{"compound": "MoPd3", "space_group": "#166", "system": "(11-20) facet, film thickness 5.5 Å", "method": "hybrid DFT (HSE06)", "calculated electronic band gap [eV]": 0.00}
{"compound": "Sb6SeS5", "space_group": "#1", "method": "PET-MAD-S 1.6 (machine-learned potential)", "remark": "doubtful: it includes the strain energy of another functional's geometry", "enthalpy of mixing ΔH_mix from the Imm2 end members SbSe and SbS [meV atom⁻¹]": 1.471}
{"compound": "Mg7ScRh2Ag6", "space_group": "#107", "method": "PET-MAD-S 1.6 (machine-learned potential)", "atomic volume [Å³/atom]": 17.3}
{"compound": "t-hafnia", "expt.": "HfO2 (phase not stated): band gap 5.8 eV (approximate)", "method": "DSH", "calculated largest energy gap near the Fermi level [eV]": 7.190, "calculated HOMO-LUMO gap [eV]": 7.190}
{"compound": "MnPt2Sn4", "space_group": "#166", "method": "hybrid DFT (HSE06)", "calculated electronic band gap [eV]": 0.00}
{"compound": "YPSe4", "space_group": "P-1", "system": "sheet, 2 layers", "method": "HISS", "remark": "doubtful: the result may have an error that comes from the set-up or the analysis", "electron effective mass m* [m_0]": 1.22}
{"compound": "fergusonite YNbO4", "space_group": "C2/c", "system": "Ag substituting for Nb, 1 in 4", "method": "mBEEF", "remark": "doubtful: it includes the strain energy of another functional's geometry", "substitution energy E_sub [eV]": 13.20}
{"compound": "In4GaAsSb4", "space_group": "#160", "system": "(11-20) facet, film thickness 9.0 Å", "method": "hybrid DFT (HSE06)", "calculated minimum direct energy gap [eV]": 1.291}
{"compound": "W4SSe6Te", "space_group": "#156", "system": "I_{Te} center, sublattice concentration 1/4", "method": "PET-MAD-S 1.6+D3(BJ) (machine-learned potential)", "substitution energy E_sub [eV]": 0.78}
{"compound": "ordered InAs0.75Sb0.25", "space_group": "#1", "system": "neutral As_{Sb} center, cell size N_atoms = 32", "method": "B3LYP", "remark": "doubtful: the k-mesh, or the interpolation on it, may be too coarse", "calculated largest energy gap near the Fermi level [eV]": 0.553, "calculated HOMO-LUMO gap [eV]": 0.553}
{"compound": "NbWMoS6", "space_group": "#156", "system": "neutral S_{W} center, cell size N_atoms = 36", "method": "SOGGA", "density of electronic states g(E) within roughly 0.4 eV on either side of the Fermi level [states/eV per atom]": 0.362}
{"compound": "Ba3Pd7Ag2", "space_group": "C2/m", "method": "hybrid DFT (HSE06)", "density of electronic states g(E) within roughly 0.4 eV on either side of the Fermi level [states/eV per atom]": 0.171}
{"compound": "AgCu2Al5", "space_group": "#8", "system": "neutral v_{Cu} center (next to 2 Ag, 5 Al and 5 Cu), supercell size: 24 atoms, reference: pure elements", "method": "AM05", "remark": "doubtful: it includes the strain energy of another functional's geometry", "formation enthalpy [eV]": 0.97}
{"compound": "AuSn2Bi", "space_group": "#166", "system": "(11-20) facet, film thickness 6.4 Å", "method": "DFT-PBEsol", "remark": "doubtful", "density of electronic states g(E) within roughly 0.2 eV on either side of the Fermi level [states/eV per atom]": 0.553}
{"compound": "Mg2Cd4SeTe5", "space_group": "#25", "system": "neutral v_{Te} center (site 3 of 5), supercell size: 24 atoms, reference: pure elements", "method": "DFT (r2SCAN)", "formation enthalpy [eV]": 2.66}
{"compound": "Mo6PtNi", "space_group": "#123", "system": "Nb_{Mo} center (next to 8 Mo and 4 Ni), sublattice concentration 1/24", "method": "HSE03", "density of electronic states g(E) within roughly 0.4 eV on either side of the Fermi level [states/eV per atom]": 0.745}
{"compound": "HfZrSn2S8", "space_group": "#119", "system": "neutral Hf_{Sn} center (site 1 of 2), supercell size: 24 atoms, reference: pure elements", "method": "DFT (r2SCAN)", "formation enthalpy [eV]": -2.88}
{"compound": "SrIrGe3", "space_group": "I4mm", "system": "(100) surface, 11.1 Å film", "method": "DFT-PBEsol", "E_vac − EF [eV]": 3.98}
{"compound": "Ti2Mo2S5Se3", "space_group": "#156", "system": "neutral v_{Se} center (site 1 of 3), cell size N_atoms = 36", "method": "HSE06+D3(BJ)", "density of electronic states g(E) within roughly 0.4 eV on either side of the Fermi level [states/eV per atom]": 0.133}
{"compound": "YbRu2Ge2", "space_group": "#139", "method": "DFT-PBEsol", "atomic volume [Å³/atom]": 17.4}
{"compound": "NbVCo2", "space_group": "#123", "method": "PET-OMat-S (machine-learned potential)", "shear modulus (VRH average) [GPa]": 68.73, "Young's modulus E in the Hill approximation [GPa]": 182.6, "elastic constant C11 [GPa]": 248.6, "elastic constant C12 [GPa]": 131.4, "elastic constant C13 [GPa]": 139.5, "elastic constant C33 [GPa]": 284.6}
{"compound": "LiLa3Ti4O12", "space_group": "#8", "system": "neutral v_{O} center (site 8 of 8), cell size N_atoms = 40", "method": "hybrid DFT (HSE06)", "density of electronic states g(E) within roughly 0.4 eV on either side of the Fermi level [states/eV per atom]": 0.272}
{"compound": "Sr3InO", "space_group": "#221", "method": "SevenNet-l3i5 (machine-learned potential)", "K0 [GPa]": 38}
{"compound": "FeSi", "space_group": "Pm-3m", "system": "Pb substituting for Si, 1 in 16", "method": "DFT-PBEsol", "remark": "doubtful: the average over energy may be far from the value at the Fermi level itself, and can even change the other way", "density of electronic states g(E) within roughly 0.4 eV on either side of the Fermi level [states/eV per atom]": 0.553}
{"compound": "Y5ScN6", "space_group": "#12", "method": "hybrid DFT (HSE06)", "calculated largest energy gap near the Fermi level [eV]": 1.051, "calculated HOMO-LUMO gap [eV]": 1.051}
{"compound": "YSc2N3", "space_group": "#129", "system": "(001) facet, film thickness 13.8 Å", "method": "DFT (LDA)", "E_vac − EF [eV]": 2.72}
{"compound": "Ca2Au4AgGa3", "space_group": "#115", "method": "DFT-PBEsol", "density of electronic states g(E) within roughly 0.4 eV on either side of the Fermi level [states/eV per atom]": 0.409}
{"compound": "perovskite YVO3", "space_group": "#62", "system": "Br_{O} center (4-fold site), sublattice concentration 1/24", "method": "DFT (r2SCAN)", "substitution energy E_sub [eV]": 6.04}
{"compound": "BaNi4O8", "space_group": "R-3m", "system": "Sn substituting for Ni (site 1 of 2), 1 in 8", "method": "OFR2", "remark": "doubtful: the cells may differ in a second way, such as a distortion that only some of them made, so their differences needn't come from the stated change", "density of electronic states g(E) within roughly 0.4 eV on either side of the Fermi level [states/eV per atom]": 0.374, "spin polarisation near the Fermi level [%]": 74.49}
{"compound": "β-tungsten", "system": "Ga_{W} center (14-fold site), sublattice concentration 1/32", "method": "hybrid DFT (HSE06)", "density of electronic states g(E) within roughly 0.4 eV on either side of the Fermi level [states/eV per atom]": 0.318}
{"compound": "KNaCu2Te2", "space_group": "P-3m1", "method": "DFT-PBEsol", "elastic constant C13 [GPa]": 13.01, "elastic constant C33 [GPa]": 31.64, "elastic constant C44 [GPa]": 13.05, "Poisson's ratio (Voigt–Reuss–Hill average)": 0.251, "aggregate compressional wave velocity VP [km/s]": 3.587, "aggregate shear-wave velocity VS [km/s]": 2.067}
{"compound": "La3Rh2In3", "space_group": "#157", "system": "Hg_{In} center, sublattice concentration 1/9", "method": "hybrid DFT (HSE06)", "density of electronic states g(E) within roughly 0.4 eV on either side of the Fermi level [states/eV per atom]": 0.572}